First-principles data

HSE06-D3//r²SCAN+rVV10 gives SiMe3(OMe) adsorbed on bare monoclinic HfO2(-111) (not dissociated, surface concentration 0.76E14 cm-2) (remark: not checked against measurements) an energy of adsorption, negative when adsorption is favorable of -1.46 eV. RPBE//rev-vdW-DF2 gives H2O adsorbed on CH2CHCH2-precovered Rh(211) with 2.8 CH2CHCH2 per nm² (slab cell with a surface area of 1.07 nm²) (remark: the same calculation in rev-vdW-DF2 missed its lab check on clean surfaces) an E_ad (negative = bound) of 0.10 eV and a shift in adsorption energy vs. the clean surface (positive if weaker) of 0.33 eV.